Computed values

At the r2SCAN level, cubic MgYAu2 (space group Fm-3m, no. 225) shows a lattice constant a of 6.895 Å, a density of 10.28 g/cm³ and a mean distance to the nearest neighbour of 2.986 Å.
At the HSE06 level, CsRbH2S2 (space group Pm) (+0.75% biaxial strain in the (100) plane) shows a lattice constant a of 4.749 Å, a lattice constant b of 5.343 Å, a lattice constant c of 7.216 Å, a density of 2.627 g/cm³, a mean distance to the nearest neighbour of 1.968 Å and a shortest distance from H to its first shell of neighbours of 1.343 Å.
At the r2SCAN level, monoclinic BaSr2Zn3O6 (space group C2, no. 5) (at 4.5 gigapascals) shows a lattice constant a of 9.912 Å, a lattice constant b of 5.659 Å, a lattice constant c of 6.426 Å, a density of 5.575 g/cm³, a mean distance to the nearest neighbour of 2.039 Å and a shortest distance from Zn to its first shell of neighbours of 1.886 Å.
At the r2SCAN level, triclinic BaAu2SiS3Se (space group P1, no. 1) shows a lattice constant a of 6.360 Å, a lattice constant b of 6.440 Å, a lattice constant c of 6.508 Å, a density of 5.963 g/cm³ and a mean distance to the nearest neighbour of 2.354 Å.
According to r2SCAN, cubic Si3N4 (uniaxially strained by +1.5% along [111]) has a lattice constant a of 7.764 Å, a density of 3.983 g/cm³, a mean distance to the nearest neighbour of 1.810 Å, a shortest distance from N to its first shell of neighbours of 1.776 Å, a longest distance from N to its first shell of neighbours of 1.886 Å and a mean transverse strain of -0.128 %. As measured, Si3N4 (cubic spinel, Fd-3m) has a density of 3.93 g/cm³ (approximate, high-pressure phase metastable at ambient pressure). As measured, unstrained Si3N4 (γ, Fd-3m) has a = 7.8 Å (powder, X-ray diffraction).
According to r2SCAN+D3(BJ), rhombohedral ZrSeHCl (space group R3m, no. 160) has a lattice constant a of 3.542 Å, a lattice constant c of 19.82 Å, a density of 4.781 g/cm³, a mean distance to the nearest neighbour of 2.361 Å and a mean distance from Se to its 6 nearest neighbours of 2.705 Å.
According to r2SCAN, Si2CGe (space group Pmn21) (+1.2% uniaxial strain along [010]) has a lattice constant a of 3.342 Å, a lattice constant b of 6.360 Å, a lattice constant c of 5.607 Å, a density of 3.924 g/cm³, a mean distance to the nearest neighbour of 2.032 Å and a shortest distance from Si to its first shell of neighbours of 1.923 Å.
According to r2SCAN+D3(BJ), orthorhombic AgRhF4 (space group Cmmm, no. 65) has a lattice constant a of 7.449 Å, a lattice constant b of 7.525 Å, a lattice constant c of 3.105 Å, a density of 5.472 g/cm³ and a mean distance to the nearest neighbour of 2.046 Å.
At the r2SCAN level, monoclinic Cu2HgIn2Se3S2 (space group Cm, no. 8) shows a lattice constant a of 21.25 Å, a lattice constant b of 4.075 Å, a lattice constant c of 5.757 Å, a density of 5.927 g/cm³, a mean distance to the nearest neighbour of 2.406 Å and a β of the conventional cell of 105.3 °.
According to r2SCAN, trigonal YScAlN3 (space group P3m1, no. 156) (uniaxially strained by +0.8% along [1-100]) has a lattice constant a of 3.210 Å, a lattice constant c of 7.752 Å, a density of 4.897 g/cm³, a mean distance to the nearest neighbour of 2.216 Å, a shortest distance from N to its first shell of neighbours of 2.141 Å and a longest distance from N to its first shell of neighbours of 2.363 Å.
According to HSE06, H4NF (space group P63mc) (at 6 GPa) has a lattice constant a of 4.460 Å, a density of 1.249 g/cm³, a mean distance to the nearest neighbour of 1.121 Å, a shortest distance from N to its first shell of neighbours of 1.032 Å, a longest distance from N to its first shell of neighbours of 1.036 Å and a change in volume of -18.69 %. Measurements on H4NF (solid, P63mc) at ambient pressure find a density of 1.009 g/cm³ (298 K). Measurements on H4NF (wurtzite, P63mc) at ambient pressure find a = 4.439, c = 7.165 Å (298 K).
At the HSE06 level, TiRuIrAl (space group F-43m) shows a lattice constant a of 6.037 Å, a density of 11.11 g/cm³ and a mean distance to the nearest neighbour of 2.614 Å.
According to r2SCAN, tetragonal Rh3Zn2In (space group P4/mmm, no. 123) has a lattice constant a of 3.070 Å, a lattice constant c of 9.121 Å, a density of 10.71 g/cm³ and a mean distance to the nearest neighbour of 2.629 Å.
According to HSE06, rhombohedral ordered Mg0.5Cd0.5Se (space group R3m, no. 160) (uniaxially strained by -2.4% along [0001]) has a lattice constant a of 4.309 Å, a lattice constant c of 20.41 Å, a density of 4.475 g/cm³, a mean distance to the nearest neighbour of 2.583 Å, a shortest distance from Cd to its first shell of neighbours of 2.641 Å and a longest distance from Cd to its first shell of neighbours of 2.644 Å.
At the r2SCAN level, trigonal Mg2SiO4 (space group P-3m1, no. 164) ((0001)-plane biaxial strain: +0.5%) shows a lattice constant a of 5.955 Å, a lattice constant c of 4.765 Å, a density of 3.193 g/cm³, a mean distance to the nearest neighbour of 1.769 Å, a shortest distance from Si to its first shell of neighbours of 1.616 Å and a longest distance from Si to its first shell of neighbours of 1.657 Å. In the lab, unstrained Mg2SiO4 (olivine, Pnma) shows a density of 3.217 g/cm³.
According to r2SCAN, cubic Pt3Al has a lattice constant a of 3.889 Å, a density of 17.28 g/cm³, a mean distance to the nearest neighbour of 2.750 Å, a shortest distance from Pt to its first shell of neighbours of 2.750 Å and a longest distance from Pt to its first shell of neighbours of 2.750 Å. Measurements on it find a = 3.877 Å (L1_2). Measurements on Pt3Al (phase not stated) find a density of 17.453 g/cm³ (X-ray).